Crystal & Symmetry & System & Method & Remark & Isotropic ¹⁷O HFCC [MHz] & b(¹⁷O) in A∥ = a + 2b [MHz] & Electric quadrupole interaction constant eQV_zz/h of O-17 [MHz] & Voronoi atomic spin population ρ [electrons] \\
\hline
quartz (SiO₂) & P3₂21 & P_O center, charge +1, spin 1, about C1 symmetry, nucleus: O with 2 Si at 1.62 to 1.63 Å, 2.87 Å from the atom with the most spin & PBEsol on HSE06 geometries & the ground state is unsure & -15.8 & -4.64 & -4.58 & 0.070 \\